| formula | symmetry | method | wavenumber of the lowest-lying optical phonon at the Brillouin zone centre (negative if imaginary) [cm-1] |
|---|---|---|---|
| Al3CrCd2O8 | R-3m | PET-OMat-S (machine-learned potential) | 131.8 |